## Cu2HgSnS2Se2 (Ama2, no. 40)
r2SCAN meta-GGA results
energy difference ΔE with respect to the Fmm2 ordered configuration: 17.70 meV atom⁻¹

## BiVCl6 (R-3, no. 148)
r2SCAN+SOC results
largest on-site spin moment: 1.855 μB
largest magnitude of the atomic orbital moment μ_L: 0.034 μB

## BaSr2SnO (P4/mmm, no. 123)
r2SCAN meta-GGA results
volumetric mass density: 5.081 g/cm^3
mean NN distance: 2.842 Å
a: 5.227 Å

## ordered ScSbSe1.5Te1.5 (Pm, no. 6), at a pressure of 1 GPa
HSEsol results
theoretical minimum vertical band gap: 0.693 eV

## SnSi4O9 (C2, no. 5), at a pressure of 1.5 GPa
DFT (PBEsol) results
orientationally averaged effective hole mass (harmonic average): 2.735 m_e

## Ag9Al5In (R3, no. 146)
r2SCAN meta-GGA results
average volume per atom: 18.5 Å^3/atom

## AuCu4In (Cmmm, no. 65), in the AuAg4In lattice
r2SCAN meta-GGA results
theoretical band gap E_g: 0.00 eV

## K3BSb2 (C2/c), on the lattice of K3BAs2
DFT (PBEsol) results
theoretical minimum vertical band gap: 1.329 eV

## InYSe2 (Cmme, no. 67)
SevenNet-0 (machine-learned potential) results
Θ_D (elastic): 162.0 K

## ZnGa2Se4 (R3m)
optB88-vdW results
density of states within about 0.2 eV of the Fermi energy: 0.103 states/eV per atom

## Ag3SO3F3 (R3)
evGW0@r2SCAN results
theoretical band gap E_g: 2.60 eV

## Ti4Ru6Bi2SbAs (Cm), -3% biaxial strain in the (001) plane
HSE06 hybrid DFT results
theoretical minimum vertical band gap: 0.681 eV

## CsCl-type UBi
DFT (PBEsol) results
theoretical band gap E_g: 0.00 eV

## LaMn2SiN (Cmcm, no. 63), -0.75% axial strain in the [100] direction
DFT (PBEsol) results
average volume per atom: 14.4 Å^3/atom

## Ga3In2SbN3As3 (P31m, no. 157)
LAK results
remark: doubtful: it includes the strain energy of another functional's geometry
formation energy from the elements: -0.04 eV/atom

## InB6As7 (R3, no. 146)
DFT (PBEsol) results
formation energy from the elements: 0.09 eV/atom